Task: estimate the DFT-r2SCAN result for the (010) surface of NbCoP (Pnma) (7.1 Å film).
Answer: conduction band minimum below the vacuum level 4.4 eV